First-principles data

According to r2SCAN+rVV10//rev-vdW-DF2, adsorbed CH2N on Ni–Si-terminated NiSi(010) (lattice constants ordered b < a < c) (remark: the same calculation in rev-vdW-DF2 missed its lab check) has a ΔEf (vs. CH4(g), NH3(g), H2(g)) of 0.94 eV. At the HSE06 level, P42/nmc tetragonal Hf0.5Zr0.5O2 containing 3.12% gallium and 3.12% tantalum on the metal sites (stress-free, Hf15Zr15GaTaO64 SQS supercell, one configuration) (remark: the same calculation in r2SCAN+rVV10 missed its lab check) shows an average clamped static dielectric constant of 61.1, a lowest principal clamped static permittivity ε^S of 18.1, an intermediate principal value of the clamped static dielectric tensor of 60.7 and a highest principal static relative permittivity at constant strain of 104.4. At the r2SCAN on r2SCAN+rVV10 geometries level, intact adsorbed HF on bare amorphous Al2O3 substrate (adsorbed at a surface density of 0.90 × 10¹⁴ per cm²) (remark: one small patch, and a learned potential made the glass; at best metastable, as a reacted form is lower) shows a vacuum-level shift upon adsorption (vs. the adsorbate-free surface) of -0.07 eV. According to LDA, ZnO (wurtzite, P6_3mc) (0% biaxially strained (0001) film, concerted polarization flip through the flat-layered hexagonal structure) (remark: not checked against measurements) has an energy barrier to polarisation reversal, ΔEb of 268.8 meV per formula unit. According to ωB97M-V//r2SCAN+rVV10, H2O adsorbed on fluorinated anatase TiO2(001), with 4.7 terminal F per nm² (not dissociated, surface concentration 0.78E14 cm-2) (remark: not checked against measurements; the real surface's reconstruction is left out) has an adsorption energy (negative if bound) of -0.96 eV. At the LAK with a full core hole on r2SCAN geometries level, an O atom (neighbours Ga at 1.80 Å (which has 4 O), Ga at 1.83 Å (4 O), In at 2.17 Å (6 O)) in amorphous multicomponent oxide with In, Ga and Zn cations in a mole ratio of 4:2:3 (quenched, defect-free, sample ID 2, 1 eV broadening applied, energy calibrant: measured ZnO peak) (remark: not checked against measurements; a learned potential made the glass) shows an O K-edge XANES peak height (absolute cross section, peak 1 of 3) of 1.07 Mb, an O K-edge XANES peak height (absolute cross section, 2nd of 3 peaks) of 0.85 Mb and an O K-edge absorption cross section at the 3rd of 3 peaks of 0.45 Mb. At the optB88-vdW//rev-vdW-DF2 level, the conversion of adsorbed CH3CH(C)NCHCNCCH2 and adsorbed oxygen into adsorbed CH3CH(C)NCHCNCCH and adsorbed OH on Ni(111) (remark: not checked against measurements) shows an energy of reaction with all species adsorbed separately of 0.07 eV. At the r2SCAN+rVV10 level, the vacancy V_S in free-standing ML 2H-MoS2 (2% tensile biaxial strain) (remark: not checked against measurements) shows an E_f (q = 0) vs. α-S of 3.24 eV, a formation energy of the neutral defect under Mo-rich conditions of 1.88 eV and a formation energy of the neutral defect under S-rich conditions of 3.24 eV.